First-principles data

Calculations on the cleavage of the Al–Sb bond by HF in water for the Al(OH)2(H2O)-SbH2 cluster model of AlSb (extra explicit waters: 3, etchant: 1 M, path: new group binds to the metal first) with LC-ωPBE-D3(BJ)/SMD//B3LYP-D4 (remark: this method missed its lab check; includes the metal's uptake of water; the metal may hold too few waters) yield a Gibbs energy of the second intermediate relative to the separated reactants (with the bond broken and a new group other than water on the metal, 25 °C) of -42.6 kJ/mol and a free energy of the H-transfer transition state TS3 relative to the isolated reactants at 25 °C of -28.5 kJ mol⁻¹.

With ωB97M-V/C-PCM//B3LYP-D4, we obtain for the cleavage of the Ti–O bond by HCl in water for the TiF3-OTi(OH)3 cluster model of TiO2 (explicit solvation by 3 extra waters, 1 molar etchant in preassociated form, bond from metal to entering group formed first) (remark: this method missed its lab check; a structure keeps a stray imaginary mode; includes the metal's uptake of water; the metal may hold too few waters; forms with a further bridge, which can be much lower, were left out) a G_rel of intermediate 2 after coordination of a new non-water ligand to the metal and before bond cleavage (25 °C, reference: separated reactants) of -42.4 kJ mol⁻¹.